- the Si vacancy on Si/W-terminated C11b WSi2(103), ideal cut: PBEsol + transition-state theory with r²SCAN vibrations (remark: the same calculation in r2SCAN missed its lab check on pure metals' adatoms; this ideal face wouldn't be stable in equilibrium; may not be converged with the cell's size) decimal logarithm of the thickness-weighted surface mass diffusivity δD in cm³/s at 100 °C, across [010], in the stoichiometric crystal -49.8, decimal logarithm of the thickness-weighted surface mass diffusivity δD in cm³/s at 300 °C, across [010], in the stoichiometric crystal -35.5, decimal logarithm of the thickness-weighted surface mass diffusivity δD in cm³/s at 400 °C, across [010], in the stoichiometric crystal -31.6